DFT (r2SCAN) predicts that TaTiW4Mo2 [#115] has an energy of formation of -0.10 eV per atom.

r2SCAN+SOC gives AgCd2InSe4 [#121] (remark: doubtful: it includes the strain energy of another functional's geometry) an energy of formation of -0.65 eV per atom.

TM predicts that ZrAu [#129] has an energy of formation of -0.53 eV per atom.

SevenNet-0 (machine-learned potential) predicts that WRu2Pt [#123] has an energy of formation of -0.23 eV per atom.

PET-OMat-S (machine-learned potential) predicts that ordered Ga0.625Al0.375Sb [#156] has an energy of formation of -0.14 eV per atom.

DFT (PBEsol) gives LaTiN2 [#166] an energy of formation of -1.50 eV per atom.

SCAN+rVV10 predicts that MgHgS2 [Pmc21] has an energy of formation of -0.94 eV per atom.

r2SCAN+rVV10 predicts that MgGa2 [#155] (remark: doubtful: it includes the strain energy of another functional's geometry) has an energy of formation of -0.02 eV per atom. As measured, MgGa2 (phase not stated) has a formation enthalpy of -27.72 kJ/mol (derived from measured fusion and liquid mixing enthalpies, fusion and mixing calorimetry).

DFT (LDA) gives InSb3Se3Te3 [#6] (remark: doubtful: it includes the strain energy of another functional's geometry) an energy of formation of -0.20 eV per atom.

rev-vdW-DF2 gives In6AlAs6Sb [#160] (remark: doubtful: it includes the strain energy of another functional's geometry) an energy of formation of -0.18 eV per atom.

MACE-MPA-0 (machine-learned potential) gives YTi3Al8 [#160] an energy of formation of -0.35 eV per atom.

DFT (r2SCAN) gives MgHg2S3 [#9] an energy of formation of -0.70 eV per atom.

DFT (LDA) gives TaRuRhNi [#47] an energy of formation of -0.39 eV per atom.

DFT (r2SCAN) predicts that ordered Ti2Ga0.5In0.5 [#187] has an energy of formation of -0.30 eV per atom.

PET-OMat-S (machine-learned potential) gives WPt4 [#87] an energy of formation of -0.30 eV per atom.

DFT (r2SCAN) gives CaCdPH [P63mc] an energy of formation of -0.70 eV per atom.

DFT (PBEsol) gives Ti2Ir2NiCuAl2 [#115] an energy of formation of -0.72 eV per atom.

DFT (r2SCAN) predicts that Pb2CdSe2Te [#164] has an energy of formation of -0.58 eV per atom.

DFT (PBEsol) gives TaAlRu3 [#63] an energy of formation of -0.37 eV per atom.

DFT (LDA) gives Sr4AsBiO [#107] (remark: doubtful: it includes the strain energy of another functional's geometry) an energy of formation of -1.68 eV per atom.

LAK predicts that CsAgTe [#194] has an energy of formation of -0.81 eV per atom.

vdW-DF gives NiTa2O6 [#12] (remark: doubtful: it includes the strain energy of another functional's geometry) an energy of formation of -2.51 eV per atom.

MACE-MPA-0 (machine-learned potential) predicts that TaV3Ge2C2 [#156] has an energy of formation of -0.52 eV per atom.

hybrid DFT (HSE06) gives InGaScP3 [#186] (remark: doubtful: it includes the strain energy of another functional's geometry) an energy of formation of -0.61 eV per atom.